Simulation summary

| Formula | Space group | Theory | Remark | Result | observed |
|---|---|---|---|---|---|
| YCoAl2 | Cmcm | the RPA on formation and cohesion (on PBEsol's orbitals) | from ferromagnetic hcp Co | formation energy in the random phase approximation -0.52 eV atom⁻¹ | - |
| B1 LaP | - | the RPA on formation and cohesion (on PBE's orbitals) | - | formation energy in the random phase approximation -1.69 eV atom⁻¹ | formation enthalpy = -72.2 kcal/mol (NaCl type) |
| YPt2Al | P6_3/mmc | the RPA on formation and cohesion (on PBEsol's orbitals) | - | formation energy in the random phase approximation -1.21 eV atom⁻¹ | - |
| Sc3SbSe6 | C2/m | the RPA on formation and cohesion (on PBEsol's orbitals) | - | formation energy in the random phase approximation -1.44 eV atom⁻¹; RPA atomization energy per atom 4.18 eV atom⁻¹ | - |